First-principles data

Q: What does RPBE give for diffusion of the pair of substitutional Ta and a vacancy on Ti sites along the (011) twin boundary in C54 TiSi2 (a shortest, c longest) (remark: not checked against measurements)?
A: The defect segregation energy, E_seg, from the TiSi2 bulk to the boundary (negative for attraction) is -0.31 eV.